DFT results

- single gas-phase pair of neutral Cd and Te atoms, lowest state found, referenced to the free atoms: scalar-relativistic ωB97M-V (remark: not checked against measurements) interaction energy (0.35 Å apart) 9256.9 eV, interaction energy (0.4 Å apart) 6438.6 eV, interaction energy (0.45 Å apart) 4678.7 eV, interaction energy (0.5 Å apart) 3481.3 eV, interaction energy (0.6 Å apart) 1978.9 eV, interaction energy (0.7 Å apart) 1150.4 eV
- an isolated pair of neutral Br and Rb atoms, lowest electronic state found, relative to the separate atoms: scalar-relativistic PBE0 (remark: not checked against measurements) interaction energy (2.2 Å apart) -0.927 eV, interaction energy (2.4 Å apart) -2.710 eV
- single gas-phase pair of neutral Cu and Lu atoms, lowest state found, referenced to the free atoms: scalar-relativistic MP2 (remark: not checked against measurements) interaction energy (1.5 Å apart) 11.49 eV, interaction energy (1.6 Å apart) 6.806 eV, interaction energy (1.8 Å apart) 1.500 eV, interaction energy (2 Å apart) -0.932 eV, interaction energy (2.2 Å apart) -2.019 eV
- single gas-phase pair of neutral V and Tc atoms, lowest state found, referenced to the free atoms: scalar-relativistic Hartree-Fock (remark: not checked against measurements) interaction energy (0.25 Å apart) 10168.3 eV, interaction energy (0.3 Å apart) 6747.6 eV, interaction energy (0.35 Å apart) 4503.5 eV, interaction energy (0.4 Å apart) 3137.1 eV, interaction energy (0.45 Å apart) 2256.0 eV, interaction energy (0.5 Å apart) 1656.7 eV
- single gas-phase pair of neutral Tc and Ru atoms, lowest state found, referenced to the free atoms: scalar-relativistic MP2 (remark: not checked against measurements; less sure, as one determinant describes the pair poorly) interaction energy (1.8 Å apart) -2.441 eV, interaction energy (2 Å apart) -3.752 eV
- single gas-phase pair of neutral Li and Cr atoms, lowest state found, referenced to the free atoms: scalar-relativistic Hartree-Fock (remark: not checked against measurements) interaction energy (1.3 Å apart) 7.086 eV, interaction energy (1.4 Å apart) 5.273 eV, interaction energy (1.5 Å apart) 4.002 eV, interaction energy (1.6 Å apart) 3.066 eV, interaction energy (1.8 Å apart) 1.786 eV, interaction energy (2 Å apart) 0.982 eV
- an isolated pair of neutral Ni and Te atoms, lowest electronic state found, relative to the separate atoms: scalar-relativistic PBE0 (remark: not checked against measurements) interaction energy (1.3 Å apart) 37.78 eV, interaction energy (1.4 Å apart) 22.92 eV, interaction energy (1.5 Å apart) 13.38 eV, interaction energy (1.6 Å apart) 7.215 eV, interaction energy (1.8 Å apart) 0.684 eV, interaction energy (2 Å apart) -1.830 eV
- single gas-phase pair of neutral Fe and Cu atoms, lowest state found, referenced to the free atoms: scalar-relativistic MP2 (remark: not checked against measurements) interaction energy (1.3 Å apart) 18.29 eV, interaction energy (1.4 Å apart) 11.73 eV, interaction energy (1.5 Å apart) 7.197 eV, interaction energy (1.6 Å apart) 3.980 eV, interaction energy (1.8 Å apart) 0.402 eV, interaction energy (2 Å apart) -1.039 eV